First-principles data

Compound  Space group  Theory  avg. Bader vol. (Dy) [Å³]  avg. Bader vol. (Cu) [Å³]  avg. Bader vol. (Ga) [Å³]
Dy<sub>2</sub>Cu<sub>12</sub>Ga<sub>5</sub>  R-3m  DFT (r2SCAN)  16.3  13.8  14.2